DFT results

trigonal HfNb2V3N6 (P312) was studied in MACE-MPA-0 (machine-learned potential), where its average volume per atom equals 10 Å³ per atom.